{"formula": "bare Si(100), with buckled dimers (p(2×2))", "case": "Cl atom (in ClMoO2; bonded to Mo) of reacted MoO2Cl2 (split into ClMoO2 (on Si) and Cl (on Si)), coverage 0.85 per nm²", "xc": "HSE06 ΔSCF on r²SCAN+rVV10 geometries", "remark": "not checked against measurements; other products may be lower", "core-level Cl 2p3/2 binding-energy shift (relative to Cl bonded to Mo in gaseous MoO2Cl2) [eV]": -2.72}
{"formula": "α-cristobalite SiO₂(101) surface with 4.9 single silanols/nm²", "case": "etch step (*O)3Si(CH3) + Cl(g) → (*O)3Si(CH2•) + HCl(g) (Cl• taking H), cell area 1.63 nm²", "xc": "HSE06-D3(BJ)//r²SCAN+rVV10", "remark": "not checked against measurements; the product is barely a minimum; without the halogen atom's spin-orbit coupling", "reaction energy (from the separated reactants to the adsorbed products, before desorption) [eV]": -0.27}
{"formula": "non-crystalline In-Ga oxide of metal composition In:Ga = 2:1", "case": "Ga atom (bonded to 5 O; 3.31 Å from the defect) at interstitial H (charge -1; as a hydroxyl; nearest metals In at 2.6 Å, In at 2.6 Å, In at 2.6 Å, Ga at 2.8 Å and In at 2.9 Å)", "xc": "r²SCAN", "remark": "such values missed their lab check; a learned potential made the glass; it may ionize in a larger cell; metals trap two of the electrons, and in HSE06 such forms are almost never as stable as charge +1; the sign means little, as η is near 1", "quadrupole coupling C_Q of ⁷¹Ga [MHz]": 8.1, "field-gradient asymmetry η": 0.98}
{"formula": "C", "sg": "Fd-3m", "case": "Sc on C's site, charge 0, spin 1/2, about Cs symmetry, nucleus: Sc with 12 C at 1.86 to 2.64 Å, part of the defect, 1.86 Å from the atom with the most spin", "xc": "HSE", "remark": "transition-metal guests' couplings missed their lab check; the orbital term is left out, and may be large", "principal ⁴⁵Sc hyperfine value (smallest in size) [MHz]": -64.9, "principal ⁴⁵Sc hyperfine value (middle in size) [MHz]": -91.5, "principal ⁴⁵Sc hyperfine value (largest in size) [MHz]": 120, "core-polarization part of the isotropic ⁴⁵Sc hyperfine coupling [MHz]": -24.8}
{"formula": "clean (010)-oriented NiSi surface (Pnma convention, b shorter than a and c)", "case": "C atom (bonded to 2 C and N; one of 2 alike) of intact adsorbed benzotriazole, areal coverage of 0.89 per square nanometer", "xc": "r²SCAN ΔSCF on r²SCAN+rVV10 geometries", "remark": "not checked against measurements; the thin slab distorts; the surface is metastable, as it has a lower form", "core-level C 1s binding-energy shift (relative to C bonded to N and 2 C in gaseous benzotriazole, a mean over 2 such atoms, after adding the adsorbate-free surface's work function) [eV]": -1.23, "initial-state part of the C 1s shift (relative to C bonded to N and 2 C in gaseous benzotriazole, a mean over 2 such atoms, after adding the adsorbate-free surface's work function) [eV]": 0.96, "final-state (screening) part of the C 1s shift (relative to C bonded to N and 2 C in gaseous benzotriazole, a mean over 2 such atoms, after adding the adsorbate-free surface's work function) [eV]": -2.19}
{"formula": "initially bare tetragonal SrTiO3(001), SrO-ended, after adsorbing 7.4 HCl per nm²", "case": "removal of one surface atom as H2O(g), 1.21 nm² cell", "xc": "RPBE//r²SCAN+rVV10", "remark": "not checked against measurements; a rebuilt layer, which a real surface needn't reach; an upper bound", "removal energy (at the easiest site found, with any ligands taken from the surface) [eV]": 0.68}
{"formula": "hydroxylated (001) face of monoclinic-phase HfO₂ bearing 7.6 bridging OH groups per square nanometer", "case": "N atom (in C4H12HfN2; bonded to 2 C and Hf) of the adsorbed product of the step O-H* + O-Hf(NMe2)3* → (O)2Hf(NMe2)2* + HNMe2 (earlier: Hf(NMe2)4 binds at O-H and loses NMe2 as HNMe2), areal coverage of 0.95 per square nanometer", "xc": "r²SCAN+rVV10", "remark": "the product may have lower forms", "shortest bond length N-C [Å]": 1.44, "longest bond length N-C [Å]": 1.45, "bond length N-Hf [Å]": 2.04, "height above the adsorbate-free surface's top heavy atom [Å]": 2.8}
{"formula": "Si-H bond scission in Si(SiH₃)(OH)₂-H by HF plus H₃O⁺ in aqueous solution (model of silicon)", "case": "3 extra explicit H2O, [preassociated etchant] = 1 M, associative mechanism", "xc": "PBE0-D3(BJ)/SMD//B3LYP-D4", "remark": "this method missed its lab check", "Gibbs energy barrier at 25 °C (largest rise from the reactants or any minimum reached first) [kJ/mol]": 62.2, "log10 of the Eyring rate per bond in s⁻¹ (25 °C, 1 mol/L of preassociated etchant)": 1.9}
{"formula": "a 6-layer stack of BN in Ab Bc Ca Ab Ca Bc stacking", "case": "sites lettered from the bottom, anions in capitals", "xc": "rev-vdW-DF2", "remark": "not checked against measurements", "spacing between the facing atomic planes of layers 1 and 2 (from the bottom) [Å]": 3.272, "spacing between the facing atomic planes of layers 2 and 3 (from the bottom) [Å]": 3.261, "spacing between the facing atomic planes of layers 3 and 4 (from the bottom) [Å]": 3.260, "spacing between the facing atomic planes of layers 4 and 5 (from the bottom) [Å]": 3.261, "spacing between the facing atomic planes of layers 5 and 6 (from the bottom) [Å]": 3.272}
{"formula": "w-Al₀.₆₇Sc₀.₃₃N(0001) capacitor (Pt(111) electrodes, shorted, V = 0)", "case": "thickness 8 cation planes, zigzag-ordered alloy, fcc Pt electrode strained to the film, abrupt single-domain model, Sc on every terminal cation site at the top interface, polarization oriented away from the top interface", "xc": "TASK on r²SCAN+rVV10 geometries", "remark": "not checked against measurements", "out-of-plane electric field in the film (negative if it opposes the polarization) [MV/cm]": -0.8}
{"formula": "polar orthorhombic (Pca21) HfO2 with La on 12.5% of the cation sites and compensating vacancies on 3.12% of the O sites, with the dopants filling adjacent cation planes in turn, normal to the polar phase's b axis", "case": "stress-free, Hf28La4O62 cell, uniform polarization reversal with the polar and spacer layers swapping roles", "xc": "r²SCAN+rVV10", "remark": "the band's highest image may be no saddle", "volume per cation site (at the transition state) [Å³]": 37.36, "theoretical band gap (at the transition state) [eV]": 3.84}
{"formula": "surface reaction SiHCl₃_ad → SiCl₃_ad + H_ad on Si-terminated Mo₃Si(110) in the presence of 16.3 coadsorbed O per nm²", "case": "supercell area of 1.35 nm²", "xc": "r²SCAN+rVV10//rev-vdW-DF2", "remark": "the same calculation in rev-vdW-DF2 missed its lab check on clean surfaces' barriers; the surface itself rearranges; counts from the reactant's rearranged layer; the top may be too high, as its layer is in a higher form than the reactant's; the search may have missed a lower arrangement of the layer; may include a further rebuilding of the surface; only an estimate, as no saddle converged", "energy of the transition state relative to the gas-phase reactant [eV]": 0.71}
{"formula": "tungsten carbide", "sg": "P6̄m2", "case": "Zn diffusion by exchange with a vacancy, C sublattice, paired with V_C, rich limits at the elemental references or the onset of spontaneous vacancy formation, other compounds not considered", "xc": "optB86b-vdW on r²SCAN geometries", "remark": "the same calculation in r2SCAN missed its lab check; diffusion in real samples may be far faster", "activation energy of diffusion with equilibrium vacancies (W-rich) [eV]": 4.56, "activation energy of diffusion with equilibrium vacancies (C-rich) [eV]": 5.05}
{"formula": "nickel", "sg": "Fm3̄m", "case": "A step (close-packed, with a square microfacet) on the (111) surface, vicinal model: unreconstructed (335), single-height steps, terrace width = 7.8 Å", "xc": "RPBE on rescaled PBEsol geometries", "remark": "the same calculation in r2SCAN+rVV10 missed its lab check", "step formation energy per period [meV]": 360, "step formation energy per length [meV/Å]": 143.4}
{"formula": "Mo", "sg": "Im-3m", "case": "O-S pair (interstitial O and S on Mo's site), 108-site supercell, 2.79 Å apart, sharing no host neighbours, O beside 5 Mo", "xc": "RPBE on rescaled r²SCAN geometries", "remark": "not checked against measurements; the interaction reaches far, so further shells and periodic images may matter", "binding energy (positive if they attract) [eV]": 1.179}
{"formula": "the reaction Ru(CH2CHCHCH2)(PhEt)(g) + 4 CH3CH(CH3)OH(g) → Ru(s) + 4 CH3C(CH3)O(g) + 6 C2H4(g)", "case": "PhEt: ethylbenzene", "xc": "ωB97M(2) with measured sublimation enthalpies", "remark": "the same calculation in ωB97M-V missed its lab check", "reaction enthalpy at 298 K [eV]": 4.12}
{"formula": "(100) AgCl", "case": "reaction Ag* + DME(g) → Ag(DME)* (DME = 1,2-dimethoxyethane) at a top Ag atom (originally bonded to 4 Cl), 1.81 nm² supercell", "xc": "RPBE//r²SCAN+rVV10", "remark": "not checked against measurements; the whole slab distorted, so it may not be the real surface", "reaction energy of the ligand's uptake [eV]": 0.41}
{"formula": "perovskite-phase BaZrO₃ with 1 aluminum and 1 tantalum co-substituted for zirconium in every 8 formula units", "case": "lowest arrangement found, stress-free, space group Pm-3m, pseudocubic axes a ≤ b ≤ c, single domain at 0 K and fixed strain", "xc": "r²SCAN+rVV10 with PBEsol's Born charges and ε∞", "remark": "this method missed its lab check", "mean static permittivity": 49.2, "static permittivity along a": 49.2, "static permittivity along b": 49.2, "static permittivity along c": 49.2}
{"formula": "isolated In adatom at the A step of stepped Ir(111) (square microfacet)", "xc": "RPBE", "energy at the step's foot relative to the terrace [eV]": -0.893}
{"formula": "pristine (001) facet of monoclinic-phase ZrO₂", "case": "ordered monolayer of the alcohol C8H18O (R-OH → RO* + H*, R = octyl, H* on a surface anion), molecular coverage 3.73 nm⁻², 1 per periodic cell", "xc": "rev-vdW-DF2", "remark": "this kind of calculation missed its lab check", "monolayer thickness (from the uncoated surface's top atom to the molecules', not counting H) [Å]": 7.5}
{"formula": "Nb", "sg": "Im-3m", "case": "H-N pair (interstitial H and interstitial N), 108-site supercell, 2.17 Å apart, sharing 3 host neighbours, H beside 4 Nb, N beside 6 Nb", "xc": "r²SCAN", "change in the relaxation volume on pairing [Å³]": 0.0, "largest displacement of a host atom [Å]": 0.40, "Bader charge of H [e]": -0.64, "shortest H-Nb distance [Å]": 1.82, "Bader charge of N [e]": -1.67, "shortest N-Nb distance [Å]": 2.02}
{"formula": "SiH₃N(CH₃)₂ adsorbed on the Co/Si-terminated CoSi₂(110) surface", "xc": "rev-vdW-DF2", "remark": "this method missed its lab check; an adsorbed state has a lower form, perhaps behind a barrier", "adsorption energy (negative if bound) [eV]": -0.93, "formation energy (against CH4(g), NH3(g), SiH4(g) and H2(g)) [eV]": 0.69}
{"formula": "silicon carbide", "sg": "F4̄3m", "case": "N on Si's site at the C core of the 30° Shockley partial, Burgers vector 1/6⟨112⟩, line along ⟨110⟩, glide plane (111), core structure: glide set, with its core atoms paired along the line, one defect per 12.3 Å of line", "xc": "r²SCAN", "remark": "not checked against measurements", "transition level above the bulk valence band (+1/0, in the bulk) [eV]": 1.35}
{"formula": "the reaction SiH3N(CH3)2* → N(CH3)2* + SiH3* on Ru/Si-terminated CsCl-type RuSi(110) precovered with 2.1 tmm per nm²", "case": "0.97 nm² cell, tmm: trimethylenemethane", "xc": "harmonic transition-state theory on RPBE//rev-vdW-DF2", "remark": "an adsorbed state may be short-lived; it may split as it lands; the layer rearranges into a higher form than its reference, and a lower one may exist; only an estimate, as no saddle converged; may be too fast, as any rise to the separated fragments isn't counted", "log10 of the forward rate constant in s⁻¹ (200 °C)": -9.8, "log10 of the forward rate constant in s⁻¹ (300 °C)": -5.9, "log10 of the forward rate constant in s⁻¹ (400 °C)": -3.2}
{"formula": "O vacancy filled by one H in amorphous In-Si-Zn oxide, In:Si:Zn atomic ratio 3:1:2", "case": "site mean", "xc": "r²SCAN", "remark": "a learned potential made the glass; not checked against measurements; the RPA puts such levels lower in energy; some of its traps are shallow in r2SCAN, and may ionise in a larger cell; at some sites another trap is over 1 eV lower", "transition level below conduction band (+1/-1) [eV]": -0.80, "transition level below conduction band (+1/-1, after any downhill hop at each charge) [eV]": -0.95}
{"formula": "rhodium aluminide", "sg": "Pm3̄m", "case": "Re diffusion by exchange with a vacancy, on the Al sublattice, in a pair with one Al vacancy", "xc": "r²SCAN", "remark": "this method missed its lab check", "activation energy of diffusion at a fixed vacancy concentration [eV]": 3.41}
{"formula": "gallium nitride", "case": "Fe replacing Ga complexed with a N interstitial, charge +2, spin 2, about C1 symmetry, nucleus: Ga with 4 N at 1.93 to 1.96 Å, 3.2 Å from the atom with the most spin, mean of 2 alike", "xc": "DD-PBE0 on HSE06 geometries", "remark": "may be spin-contaminated", "quadrupole coupling eQVzz/h of ⁶⁹Ga [MHz]": -7.60, "net spin on the atom (in its Voronoi cell) [electrons]": 0.011}
{"formula": "non-crystalline In-Zn oxide of metal composition In:Zn = 5:1", "case": "12 Zn atoms, pristine structure from quench run 6", "xc": "r²SCAN", "remark": "not checked against measurements; a learned potential made the glass", "mean initial-state Zn 1s binding-energy shift (of the 10 bonded to 4 O, relative to the mean of all) [eV]": -0.02}
{"formula": "a Ge dangling bond (backed by three Ge) with added F near the interface of GeO2 on Ge(001)", "case": "0.8 Å into the Ge from interface 1", "xc": "r²SCAN", "remark": "one site in one model; the site was built around H, so may be tight; a lower structure may be missing; not checked against measurements", "passivation reaction energy (negative if exothermic) exchanging atoms with F2 molecules (Fermi level at mid-gap of Ge) [eV]": -3.30, "passivation reaction energy (negative if exothermic) from HF, releasing 1/2 H2 (Fermi level at mid-gap of Ge) [eV]": -0.48}
{"formula": "an O vacancy near the interface of HfO2/SiO2 on Si(001) (model 2)", "case": "3.1 Å into the amorphous HfO2 from interface 3, the second interface of SiO2 with HfO2, at a site bonded to 3 Hf", "xc": "r²SCAN", "remark": "one site in one model; one charge is only metastable; not converged with the cell's size; the same calculation in HSE06 missed its lab check", "transition level above valence band of Si (+1/0) [eV]": 0.88}
{"formula": "elementary step TiI4* → TiI3* + I* on the Al termination of Al3Ti(110) at 17.1 nm⁻² H precoverage", "case": "1.4 nm² cell", "xc": "rev-vdW-DF2", "remark": "the search may have missed a lower arrangement of the layer", "Ti-I distance in the transition state (breaking bond) [Å]": 3.42, "magnitude of the transition state's imaginary frequency (rigid slab) [cm-1]": 39, "net Bader charge on the adsorbate in the transition state [e]": -0.50, "zero-point correction to the forward barrier [eV]": 0.00}
{"formula": "gas-phase dissociative ionization e⁻ + Nb(O)HEt2 → Nb(O)HEt⁺ + C2H5 + 2 e⁻", "xc": "ωB97M-V//ωB97X-D3(BJ)", "remark": "not checked against measurements", "thermochemical threshold energy at 0 K [eV]": 9.96}